| compound | symmetry | case | method | remark | result |
|---|---|---|---|---|---|
| zinc blende GaN with Zn on 12.5% of the cation sites and Sn on 12.5% of the cation sites | - | stress-free, one quasi-random Ga36Zn6Sn6N48 cell | DFT-PBEsol | not checked against measurements | lattice constant a 4.563 Å |
| the reactant complex of the gas-phase ligand exchange PtCl2(CO)2 + Al(C2H5)3 → Pt(C2H5)Cl(CO)2 + Al(C2H5)2Cl | - | singlet | ωB97X-D3(BJ) | - | entropy at 298 K and 1 bar relative to the separated reactants -183.3 J/(mol K); total Hirshfeld charge on the first reactant's atoms 0.34 e |
| C | Fd-3m | substitutional Zr, charge -1, spin 1/2, about D2d symmetry, nucleus: Zr with 12 C at 1.93 to 2.60 Å, part of the defect and with the most spin | DFT-HSE06 | hardly checked against measurements for such a metal; the orbital term is left out, and may be large; the isotropic part lacks core polarization | axial ⁹¹Zr hyperfine coupling b (A∥ = a + 2b) 14.8 MHz |
| gaseous NiF | - | name: nickel monofluoride | binary-encounter-Bethe (BEB) theory on Hartree-Fock orbitals with an ωB97M-V threshold | not checked against measurements | peak total electron-impact ionization cross section 4.93 Å²; electron energy at the peak of the ionization cross section 126 eV |
| Re interstitial impurity inside a free-standing trigonal-prismatic (2H) MoS2 monolayer | - | - | DFT-HSE06 | the same atoms are lower as another defect; not checked against measurements | binding energy of the free neutral atom to the sheet (positive if bound) 1.52 eV |
| α-AlF3 | - | Au in an interstitial position | DFT-r2SCAN | a lower state may be missing; the spin is unsure; the guest may have taken a host atom's site | unpaired electrons (charge -1) 0.0 |
| Ge(110):H (1 H per top Ge) | - | etch step (*Ge)(*GeH)2Ge• + CHF3(g) → (*Ge)(*GeH)2GeF + CHF2(g) (the dangling bond taking F from CHF3), A_cell = 1.36 nm² | rev-vdW-DF2//r2SCAN+rVV10 | r2SCAN+rVV10 missed its lab check on barriers; semilocal DFT tends to lower or remove radicals' barriers | activation barrier (from the adsorbed state) 1.22 eV; transition-state energy (relative to the separated reactants) 1.05 eV; reverse barrier (from the adsorbed products) 0.52 eV; overall barrier (largest rise from any state to a later one, desorption included) 1.22 eV |
| HfZrO4 | Pc | C substituting for O, O position, neighbour shell 2 Hf + 2 Zr averaging 2.19 Å, spin moment 0 μB at q = +2, 1 μB at q = +1, metastable at q = +1 | DFT-HSE06 | it has rearranged away from the named sites; one charge is never the lowest (negative U); from an extrapolated curve; such barriers missed their lab check, and real ones can be far lower | classical capture barrier from the configuration-coordinate curves (electron capture at charge +2) 0.02 eV |
| InAs | F-43m | relaxed [100] tensile loading at a fixed hydrostatic pressure of 8 GPa, with the pressurized crystal as the stress and strain reference | DFT-r2SCAN | on a k-mesh that may miss the band edges; past the first instability in r2SCAN | computed band gap (at 20% tensile strain) 0.00 eV; computed band gap (at 22.5% tensile strain) 0.00 eV; computed band gap (at 25% tensile strain) 0.00 eV; computed band gap (at 27.5% tensile strain) 0.00 eV; computed band gap (at 30% tensile strain) 0.00 eV; computed band gap (at 31.2% tensile strain) 0.00 eV |
| bare anatase TiO2(101) | - | surface Ti atom (bonded to 5 O, and to C of the adsorbate; 0.7 Å below the adsorbate-free surface's top heavy atom; one of 2 alike) beside intact adsorbed MgCp2, coverage 0.86 per nm² | r2SCAN on r2SCAN+rVV10 geometries | partly dissociated, with a bond stretched by over 18%; less sure, as electrons probably drifted into a level that the hole pulls down | Bader charge of Ti (with the core hole, counting its charge) 1.99 e |
| VN | P-6m2 | neutral N vacancy defect | optB86b-vdW on r2SCAN geometries | not checked against measurements; may not be converged with the cell's size | formation energy (against N2) 3.89 eV |
| m-HfO2 | - | S-Ca pair (S_{O}–Ca_{Hf}), charge +1, spin 1/2, on the O site with 3 Hf at a mean 2.08 Å, about C1 symmetry, nucleus: O with 3 Hf at 2.04 to 2.13 Å, 2.62 Å from the atom with the most spin | DFT-HSE06 | this charge is never the stable one | net p spin on the atom (in its PAW sphere) 0.027 electrons |
| gaseous MgH(NEt2) | - | name: (diethylamido)hydridomagnesium | r2SCAN-D4//ωB97X-D3(BJ) | not checked against measurements; the ion is at best metastable | adiabatic electron affinity 0.25 eV; anion vertical detachment energy 1.01 eV |
| MoSi2 | I4/mmm | Cl_{i} diffusion, via a kick-out step in which Cl replaces a lattice Si atom | r2SCAN+rVV10 on rescaled r2SCAN geometries | not checked against measurements | migration barrier for diffusion in three dimensions (without zero-point energy) 1.61 eV; migration barrier for diffusion in three dimensions (with zero-point energy from r2SCAN) 1.58 eV |
| amorphous In-Ga-Zn oxide (In:Ga:Zn = 3:1:1) | - | In atom (bonded to 5 O; 2.65 Å from the defect) at an O vacancy (charge 0; the missing O was bonded to 3 In and 1 Zn; nearest metals In at 2.0 Å, In at 2.1 Å, Zn at 2.5 Å, In at 2.7 Å and Zn at 2.9 Å) | DFT-r2SCAN | such values missed their lab check, which had only other elements; a learned potential made the glass; it may ionize in a larger cell | quadrupole coupling C_Q of ¹¹⁵In -287 MHz; field-gradient asymmetry η 0.09 |
| yttrium-doped HfO2 in the polar Pca2_1 phase, Y on 12.5% of cation sites with compensating V_O on 3.12% of O sites | - | (001) film, 0% biaxial strain, Hf28Y4O62 SQS cell, homogeneous polarization switching via Pbcm with O crossing the cation planes | r2SCAN+rVV10 | this method missed its lab check; real films switch at far lower fields | intrinsic coercive field from the path's steepest slope (forward) 21.7 MV/cm; intrinsic coercive field from the path's steepest slope (backward) 31.0 MV/cm |
| non-crystalline In-Ga oxide of metal composition In:Ga = 1:2 | - | Ga atom (bonded to 4 O and 1 H; to 5 O without the defect; 1.79 Å from the defect) at an O vacancy holding one H (charge -1; as H on metal; the missing O was bonded to 1 In and 3 Ga; nearest metals Ga at 1.4 Å, Ga at 2.0 Å, Ga at 2.3 Å, In at 3.1 Å and Ga at 3.3 Å) | DFT-r2SCAN | not checked against measurements; a learned potential made the glass; metals trap two of the electrons, and in HSE06 such forms are almost never as stable as charge +1; without the cell's charged background, about 0.2 eV higher per unit of positive charge; with the core hole its sign may differ | initial-state Ga 1s binding-energy shift (relative to its element's mean in the defect-free film) -0.07 eV; initial-state Ga 1s binding-energy shift (relative to the same atom without the defect) 0.23 eV |
| amorphous mixed oxide of indium, gallium and zinc in the atomic proportions 2:1:3 | - | O atom (bonded to 1 Ga and 2 Zn; 2.93 Å from the defect) at an O vacancy with one H 2.2 Å away (charge -1; as H on metal; the missing O was bonded to 1 Ga and 2 Zn; the metals nearest to the vacant site are In at 1.6 Å, In at 1.8 Å, Ga at 2.5 Å, Zn at 2.6 Å and Zn at 3.2 Å) | HSE06 on r2SCAN geometries | such values missed their lab check; a learned potential made the glass; the structure isn't a minimum in HSE06; metals trap two of the electrons, and in HSE06 such forms are almost never as stable as charge +1; includes a lasting rearrangement of the glass | quadrupole coupling C_Q of ¹⁷O 4.17 MHz |
| SiH2I adsorbed on the CH3O-precovered Si-terminated NbSi2(10-12) surface (7.8 CH3O/nm²) | - | slab cell with a surface area of 1.53 nm² | r2SCAN+rVV10//rev-vdW-DF2 | the same calculation in rev-vdW-DF2 missed its lab check on clean surfaces; the surface itself rearranges; the layer rearranges into a higher form than its reference, and a lower one may exist; an adsorbed state may be short-lived; a bond is so stretched that an adsorbate may be little more than its pieces; the clean surface was searched harder than the layer | change in adsorption energy from the clean surface (positive if weaker) 1.82 eV |
| yttrium-doped ZrO2 in the polar Pca2_1 phase, Y on 12.5% of cation sites with compensating V_O on 3.12% of O sites | - | biaxially strained (+2%) (001) film, single Zr28Y4O62 SQS, coherent polarization reversal through the tetragonal structure | HSE06 on r2SCAN+rVV10 geometries | not checked against measurements; a more distorted form of the stress-free polar phase is lower; the tetragonal structure is distorted; the reversed state isn't stable | barrier to reach the tetragonal phase 3.0 meV per formula unit |
| Co | Fm-3m | [011] step on the (100) surface, non-reconstructed (3 -1 1) vicinal slab, 1 ML step height, 3.7 Å terrace width | r2SCAN+rVV10 on rescaled PBEsol geometries | such dipoles came out smaller than the few measured ones | step dipole moment per period (positive if it lowers the work function) -0.028 D |
| bare CoSi2(111), ending in a Si-Co-Si trilayer | - | ordered monolayer of the thiol C18H38S (R-SH → RS* + ½ H2, R = octadecyl), coverage 3.28 molecules nm⁻², 2 per surface cell | rev-vdW-DF2 | this kind of calculation missed its lab check | monolayer thickness (from the uncoated surface's top atom to the molecules', not counting H) 15.0 Å |
| homogeneous gas-phase silylation step CrO2Cl2 + SiHCl3 → CrO2(SiCl3)Cl + HCl | - | - | PW6B95-D3(BJ) on a saddle from the learned potential OrbMol-v2 | not checked against measurements; DFT didn't confirm this saddle | transition-state electronic energy relative to the separated reactants (singlet path) 150.2 kJ/mol |
| Cu2O | Pn-3m | H-Cl pair (H_{i}–Cl_{O}), charge 0, C1 symmetry, atom: the defect's H, with 3 Cu as neighbours | DFT-r2SCAN | the structure may be metastable in r2SCAN; may depend on the cell's size and k-points | on-site force constant (stiffest axis, with all other atoms held) 8.90 eV/Å²; on-site force constant (middle axis, with all other atoms held) 6.95 eV/Å²; on-site force constant (softest axis, with all other atoms held) 3.19 eV/Å²; harmonic zero-point energy with H less that with D 69 meV |